DFT results

iron titanium sulfide (FeTi₂S₄) (space group C2/m) / SCAN / calculated band gap 0.00 eV
strontium calcium silicide (SrCa₆Si) (space group P4/mmm) / SevenNet-0 (machine-learned potential) / bulk modulus 17 GPa
zinc cadmium indium selenide (ZnCdIn₄Se₈) (space group C2), ε_[001] = -0.5%, uniaxial / r2SCAN / longest distance from Se to its first shell of neighbours 2.652 Å / mean transverse strain 0.120 %
yttrium scandium aluminum oxide (Y₂ScAlO₆) (space group P-6m2) / PBEsol / lattice constant a 3.510 Å / lattice constant c 11.73 Å / density 4.586 g/cm³ / mean distance to the nearest neighbour 2.009 Å / shortest distance from Al to its first shell of neighbours 1.791 Å / longest distance from Al to its first shell of neighbours 1.791 Å